Computed values

* amorphous mixed oxide of indium, gallium and zinc in the atomic proportions 10:1:1, 60 In atoms, quenched, defect-free, sample ID 6: r²SCAN with semicore states (remark: such values missed their lab check, which had only other elements; a learned potential made the glass) average magnitude of the ¹¹⁵In quadrupole coupling constant C_Q over all In atoms 228 MHz, mean absolute ¹¹⁵In quadrupolar coupling constant C_Q over the 25 sites coordinated by 5 O atoms 232 MHz, mean absolute ¹¹⁵In quadrupolar coupling constant C_Q over the 32 sites coordinated by 6 O atoms 221 MHz
* amorphous mixed oxide of indium, gallium and zinc in the atomic proportions 2:3:1, 24 In atoms, quenched, defect-free, sample ID 5: r²SCAN with semicore states (remark: such values missed their lab check, which had only other elements; a learned potential made the glass) average magnitude of the ¹¹⁵In quadrupole coupling constant C_Q over all In atoms 217 MHz, mean absolute ¹¹⁵In quadrupolar coupling constant C_Q over the 8 sites coordinated by 5 O atoms 222 MHz, mean absolute ¹¹⁵In quadrupolar coupling constant C_Q over the 16 sites coordinated by 6 O atoms 214 MHz
* amorphous mixed oxide of indium, gallium and zinc in the atomic proportions 3:1:1, 42 In atoms, quenched, defect-free, sample ID 5: LAK on r²SCAN geometries (remark: such values missed their lab check, which had only other elements; a learned potential made the glass) average magnitude of the ¹¹⁵In quadrupole coupling constant C_Q over all In atoms 203 MHz, mean absolute ¹¹⁵In quadrupolar coupling constant C_Q over the 19 sites coordinated by 5 O atoms 209 MHz, mean absolute ¹¹⁵In quadrupolar coupling constant C_Q over the 21 sites coordinated by 6 O atoms 195 MHz